Simulation summary

Nb2WB6 (R-3m) by HSE06 => formation energy -0.56 eV/atom
rhombohedral Pd₃S₅Se (R3) by MS2 (remark: doubtful: it includes the strain energy of another functional's geometry) => formation energy -0.21 eV/atom
rock salt GaN (Fm3̄m), +4.5% biaxial strain in the (110) plane by HSE06 => computed band gap 1.05 eV [measured: unstrained GaN (P63mc): band gap = 3.39 eV (300 K)]
cubic BNb₂Ru₆ (Fm3̄m) by r²SCAN => electron-phonon coupling constant λ 0.433, electrons' mean free path at 300 K 8.005 nm